{"formula": "Li2MgTiSe4", "sg": "No. 82", "xc": "r²SCAN", "energy of formation [eV per atom]": -1.3}